DFT results

monoclinic hafnium oxide (P2_1/c), N atom occupying an O lattice site next to a S atom occupying an O lattice site, defect charge 0, S = 1/2, O positions (4 × Hf, d_avg = 2.20 Å) and (3 × Hf, d_avg = 2.08 Å), ~C1 point symmetry | DD-PBE0 on HSE06 geometries (remark: this charge is never the stable one) | total net spin on hafnium atoms 0.05 electrons | total net spin on nitrogen atoms 0.44 electrons | total net spin on oxygen atoms 0.13 electrons | total net spin on sulfur atoms 0.38 electrons